## bare α-quartz SiO2(0001), closed by siloxane bridges, etch step (*O)2SiF2 + H2O(g) → (*O)SiF2(OH) + *OH (H2O breaking the Si-O back bond; once the site has reacted with 2 HF), 1.44 nm² surface cell
r2SCAN+rVV10 results
remark: this method missed its lab check on barriers
reaction barrier with respect to the adsorbed reactant: 0.98 eV
TS energy relative to separated reactants: 0.63 eV
E$_a$,rev: 0.85 eV